Simulation summary

compound, system, theory, remark, reaction threshold energy from thermochemistry at 0 K [eV]
gas-phase dissociative electron attachment e⁻ + InCl(NEt2) → In(NEt2) + Cl⁻, -, B2GP-PLYP-D3(BJ)//ωB97X-D3(BJ), not checked against measurements, -1.15
reaction SiH2=NH(g) + e⁻ → SiH2N(g) + H⁻(g), parent molecule: silanimine, r2SCAN-D4//ωB97X-D3(BJ), not checked against measurements, 3.78
the gas-phase dissociative electron attachment e⁻ + Ti(NMe2)(OH)2 → Ti(NMe2)(OH) + OH⁻, -, CCSD(T)//ωB97X-D3(BJ), not checked against measurements, 3.69
the gas-phase dissociative ionization e⁻ + BCl2(NEtMe) → BCl(NEtMe)⁺ + Cl + 2 e⁻, -, B2GP-PLYP-D3(BJ)//ωB97X-D3(BJ), not checked against measurements, 11.29
gas-phase dissociative ionization e⁻ + SiH2(NsBu2) → SiH(NsBu2) + H⁺ + 2 e⁻, -, PBE0-D3(BJ)//ωB97X-D3(BJ), not checked against measurements, 15.85
gas-phase dissociative electron attachment e⁻ + BH2(OMe) → BH2 + OCH3⁻, -, PBE0-D3(BJ)//ωB97X-D3(BJ), not checked against measurements, 4.42
dissociative electron attachment to gas-phase WFCl2 yielding WFCl⁻ + Cl, -, ωB97M-V//ωB97X-D3(BJ), not checked against measurements; a ground state's spin is unsure, 2.53
H⁻ + SnHI2⁺ ion-pair channel of gas-phase SnH2I2 under electron impact, -, CCSD(T)//ωB97X-D3(BJ), not checked against measurements, 9.76
the gas-phase dissociative ionization e⁻ + Ti(SiMe3)Cl3 → Ti(SiMe3)Cl2 + Cl⁺ + 2 e⁻, -, ωB97M-V//ωB97X-D3(BJ), not checked against measurements, 17.38
gas-phase ion-pair formation e⁻ + AcOnBu → CH3CH2CH2CH2O⁻ + CH3CO⁺ + e⁻, parent molecule: butyl acetate, PBE0-D3(BJ)//ωB97X-D3(BJ), not checked against measurements, 9.58
GaH2(OH2)⁺ + H + 2e⁻ channel in electron ionization of gaseous GaH3(OH2), -, ωB97M-V//ωB97X-D3(BJ), not checked against measurements, 9.24
TiI2⁺ + O + 2e⁻ channel in electron ionization of gaseous TiOI2, -, r2SCAN-D4//ωB97X-D3(BJ), not checked against measurements, 14.42